{"compound": "ordered PdGe0.5Si0.5", "space_group": "P21/m", "method": "DFT-PBE", "formation energy per atom [eV per atom]": -0.49}